Calculations on a sheet of GaSe (+2% biaxial strain in its plane) with DFT (LDA) yield an ionization energy of 5.95 eV.
With PW91, we obtain for a free-standing 2D crystal of Ge2NBr an ionization energy of 4.92 eV.
Calculations on a sheet of MoSeTe (+1% biaxial strain in its plane) with DFT (PBE) (remark: doubtful) yield an ionization energy of 5.56 eV.
With DFT (LDA), we obtain for a free-standing 2D crystal of molybdenum ditelluride (MoTe2) (uniaxial strain of -1.6% in the sheet plane, transverse to the shortest primitive vector) an ionization energy of 5.07 eV.
Calculations on a free-standing 2D crystal of ordered W0.5Mo0.5Te2 with DFT (PBE) yield an ionization energy of 4.78 eV.
Calculations on a free-standing 2D crystal of BiInSe3 (uniaxial strain of +1.2% in the sheet plane, transverse to the shortest primitive vector) with DFT (LDA) yield an ionization energy of 6.01 eV.
With hybrid DFT (HSE06), we obtain for a free-standing 2D crystal of PtPdSe2S2 (biaxial strain ε∥ = -0.8%) an ionization energy of 6.13 eV.
Calculations on a free-standing 2D crystal of cobalt(II) bromide (CoBr2) with DFT (PBE) (remark: not the ground state; doubtful) yield an ionization energy of 6.07 eV.
Calculations on a free-standing 2D crystal of ordered InSe0.5S0.5 with DFT (PBEsol) (remark: doubtful) yield an ionization energy of 6.27 eV.
With PBE0@PBE, we obtain for a free-standing 2D crystal of Al4TeSe2S (remark: doubtful) an ionization energy of 6.10 eV.
Calculations on a sheet of Pb2SeTe with DFT (LDA) yield an ionization energy of 4.51 eV.
Calculations on a free-standing 2D crystal of cadmium iodide (CdI2) (biaxial strain ε∥ = -1.5%) with DFT (PBEsol) yield an ionization energy of 6.15 eV.
Calculations on a free-standing 2D crystal of cadmium fluoride (CdF2) with hybrid DFT (HSE06) yield an ionization energy of 10.33 eV.
Calculations on a free-standing 2D crystal of In3Al2GaSe6 (biaxial strain ε∥ = +0.75%) with PBEsol+D3(BJ) (remark: doubtful) yield an ionization energy of 5.99 eV.
With DFT (PBE), we obtain for a free-standing 2D crystal of Bi2Br2ClI3 (remark: doubtful) an ionization energy of 6.78 eV.
With HSE03, we obtain for a sheet of PbMnCl2I2 (+1.2% biaxial strain in its plane) an ionization energy of 6.67 eV.
With HSE06@PBE, we obtain for a free-standing 2D crystal of ordered W0.5Mo0.5Se2 (biaxial strain ε∥ = +1.5%) an ionization energy of 5.39 eV.
With DFT (PBEsol), we obtain for a free-standing 2D crystal of ordered GaSe0.5S0.5 (remark: doubtful) an ionization energy of 6.15 eV.
With DFT (PBE), we obtain for a free-standing 2D crystal of PbSnO2 (biaxial strain ε∥ = +2%) (remark: doubtful) an ionization energy of 5.41 eV.
With WC, we obtain for a free-standing 2D crystal of chromium sulfide bromide (CrSBr) (uniaxial strain of +1.2% in the sheet plane, transverse to the shortest primitive vector) an ionization energy of 5.98 eV.
With MS2, we obtain for a sheet of Sc2SeTe2 an ionization energy of 5.64 eV.
With DFT (PBEsol), we obtain for a sheet of Pt3TeS2Se3 an ionization energy of 5.70 eV.
With revPBE, we obtain for a free-standing 2D crystal of SnAsSe (same cell size and shape as GeAsSe) an ionization energy of 5.07 eV.
Calculations on a free-standing 2D crystal of Sn2BiNbO6 (biaxial strain ε∥ = +3.2%) with DFT (PBEsol) yield an ionization energy of 5.46 eV.
With DFT (PBEsol), we obtain for a free-standing 2D crystal of Ge2PBr (biaxial strain ε∥ = +1.2%) an ionization energy of 5.51 eV.
With HSE06@PBE, we obtain for a free-standing 2D crystal of BiSb3Se2Te4 (εxx = +1%, other strain components zero, x ∥ shortest lattice vector) (remark: doubtful: the step to a band edge, which was taken from another method's bands, may not hold here) an ionization energy of 5.28 eV.
With DFT (PBE), we obtain for a free-standing 2D crystal of ZnH2O2 an ionization energy of 3.97 eV.
Calculations on a free-standing 2D crystal of GeBi2Te4 with DFT (PBE) (remark: doubtful) yield an ionization energy of 5.34 eV.
Calculations on a sheet of GeSb2Te4 with PBEsol+SOC yield an ionization energy of 4.95 eV.
With HSE06+D3(BJ), we obtain for a free-standing 2D crystal of AsSbSTe2 (biaxial strain ε∥ = +1.6%) (remark: doubtful) an ionization energy of 6.09 eV.
With DFT (PBEsol), we obtain for a free-standing 2D crystal of ordered In0.5Ga0.5Se (biaxial strain ε∥ = +2%) (remark: doubtful) an ionization energy of 5.93 eV.
Calculations on a free-standing 2D crystal of gallium(II) sulfide (GaS) (εxx = +1.6%, other strain components zero, x ∥ shortest lattice vector) with PW91 yield an ionization energy of 6.24 eV.